Computed values

formula	symmetry	functional	result
Na2CeAcS4	P2/m	r2SCAN+rVV10	hole effective mass along [010] 23 mₑ
monoclinic CeKCsS$_3$	C2/c, monoclinic	r2SCAN+rVV10	hole band mass in a direction inclined at 5° to [001] 1.3 mₑ; effective mass of holes at 5° to the bc-plane normal 3.8 mₑ; hole effective mass along [010] 8.7 mₑ
Pb4Fe3O8Cl	P4/mmm	r2SCAN+U	effective mass of holes in the a–b plane 0.69 mₑ
monoclinic ZrBa$_2$Se$_4$	P2$_1$/m, monoclinic	r2SCAN+rVV10	hole effective mass along [010] 0.51 mₑ; hole effective mass at 2° from [10$\bar{1}$] 2.9 mₑ; hole effective mass at 11° from [101] 4.4 mₑ
tetragonal LiNa$_5$O$_2$Se	P4/mmm, tetragonal	r²SCAN	effective mass of holes in the a–b plane 1.9 mₑ; m*$_h$,∥c 4.8 mₑ
RhVO4	I41md	r²SCAN	effective mass of holes in the a–b plane 1.4 mₑ; m*$_h$,∥c 1.0 mₑ
CeH2Cl	P-3m1	r2SCAN+rVV10	effective mass of holes in the a–b plane 11 mₑ
tetragonal Ta$_2$GdKO$_7$	P4/mmm, tetragonal	r²SCAN	effective mass of holes in the a–b plane 1.9 mₑ